With vdW-DF3-opt2, we obtain for alpha-SnS (Pnma) a ΔHf of -0.54 eV/atom. As measured, it has a formation enthalpy of -100 kJ/mol (298 K).
Calculations on Th3Sb4 (I-43d, #220) with r²SCAN yield a ΔHf of -1.11 eV/atom.
With r²SCAN+rVV10, we obtain for Ti2CClF (P3m1, #156) a ΔHf of -2.03 eV/atom.
Calculations on KLiBeF4 (R3, #146) with r²SCAN+rVV10 yield a ΔHf of -3.33 eV/atom.
Calculations on Zn3O2(OH)2 (P-3m1, #164) with r²SCAN yield a ΔHf of -1.23 eV/atom.
Calculations on MgCuGe (P4/nmm) with r²SCAN+rVV10 yield a ΔHf of -0.20 eV/atom.
Calculations on Ba2MgPdH6 (Fm-3m, #225) with HSE06 yield a ΔHf of -0.47 eV/atom.
Calculations on La2ThPb (P4/mmm, #123) with PBEsol yield a ΔHf of -0.31 eV/atom.
With r²SCAN+rVV10, we obtain for GaBF4 (I-42m, #121) a ΔHf of -2.62 eV/atom.
Calculations on Sc3Al2C2PO2 (R-3m, #166) with r²SCAN yield a ΔHf of -1.79 eV/atom.
Calculations on CaMgGeO4 olivine with HSE06 yield a ΔHf of -2.54 eV/atom.
Calculations on NdInS2 (Fd-3m, #227) with r²SCAN+rVV10 yield a ΔHf of -1.54 eV/atom.
With r²SCAN+D4, we obtain for LuHS (P6_3/mmc, #194) a ΔHf of -1.71 eV/atom.
Calculations on LaAgAu2In4 (P4/mmm, #123) with r²SCAN yield a ΔHf of -0.46 eV/atom.
With r²SCAN, we obtain for cadmium sulfide (CdS) (Pm-3n, #223) a ΔHf of -0.70 eV/atom. As measured, CdS (α, wurtzite, P63mc) has a formation enthalpy of -34.5 kcal/mol (298 K).
Calculations on HgSn5 (P6/mmm, #191) with r²SCAN yield a ΔHf of 0.12 eV/atom.